We ran PBE+D3(BJ) on GaBP2 (space group #156) (under biaxial strain of -1.6% in the (0001) plane) and found that its strain-induced change in total energy is 6.746 meV/atom and its mean in-plane stress σ∥ (positive = tensile) is -4.140 GPa.

When Ge5Si3 (space group #156) is calculated with DFT (PBE), the lowest zone-center optical phonon frequency (negative if imaginary) is 51.71 cm-1.

We ran DFT (PBEsol) on HfZr3O8 (space group Pmm2) (+1% uniaxial strain along [010]) and found that its V/N is 11.1 Å³/atom.

We ran SevenNet-l3i5 (machine-learned potential) on Ta3C2Si (space group P63/mmc) and found that its formation enthalpy is -0.59 eV per atom.

When W2Sn2S3Se5 (space group P3m1) (at 4 GPa) is calculated with DFT (LDA), the DOS within ~0.4 eV of EF is 0.295 states/eV per atom.

We ran BLYP+D3(BJ)-ATM on ScLa3O6 (space group #8) and found that its V/N is 16.0 Å³/atom.

When Mo5B2Si (space group I4/mcm) is calculated with DFT (LDA) (remark: doubtful: it includes the strain energy of another functional's geometry), the formation enthalpy is -0.45 eV per atom.

When Sn3Se2 (space group #11) is calculated with MACE-MPA-0 (machine-learned potential) (remark: doubtful: it relaxed to a cell whose proportions differ from the given one's by over 8%), the formation enthalpy is -0.21 eV per atom.

We ran DFT (PBE) on HfSiO4 (hafnium orthosilicate) (space group #65) (under biaxial strain of -2.4% in the (100) plane) and found that its strain-induced change in total energy is 20.54 meV/atom and its mean in-plane stress σ∥ (positive = tensile) is -13.55 GPa.

When AlInNSb (space group #6) is calculated with optB88-vdW, the DOS within ~0.2 eV of EF is 0.288 states/eV per atom.

We ran PET-MAD-S 1.6+D3(BJ) (machine-learned potential) on Lu2ScInN4 (space group I-4m2) and found that its G_Hill is 139.3 GPa, its modulus of elasticity (Hill average) is 332.9 GPa, its C11 is 368.0 GPa, its C12 is 81.08 GPa, its C13 is 98.39 GPa and its C33 is 345.1 GPa.

We ran DFT (PBEsol) on a 2D sheet of SnHfSe4 and found that its E_vac − EF is 6.10 eV.

We ran PBE+D3(BJ) on Ga2SeS (space group P3m1) and found that its average electron effective mass is 0.17 mₑ.

We ran PBE+U on ZnPbS2 (space group #156) and found that its directionally averaged hole effective mass (harmonic mean) is 0.618 mₑ.

When perovskite BaZrS3 (space group Pnma) (+1.5% biaxial strain in the (010) plane) is calculated with DFT (PBEsol), the average electron effective mass is 0.29 mₑ.

When PbGe5 (space group #12) is calculated with DFT (PBE), the calculated band gap is 0.00 eV.